DFT results

compound  space group  case  functional  result
AuCo2Cu2CaGe2O12  Pnnn  -  HSE06  theoretical minimum direct band gap 1.54 eV
Au3AsSe4  I-42m  (102) surface  r²SCAN+D4  surface formation energy 0.15 J/m2
intermetallic MnFe5  P63mc  (11-20) facet  r²SCAN  workfunction 4.00 eV
aluminum boride (Al2B5)  P21/m  -  r²SCAN  ρ 2.92 g/cc; decomposition energy (negative if stable) 23 meV atom⁻¹; cohesive energy 5.49 eV per atom; density of states at the Fermi energy 0.14 per eV per atom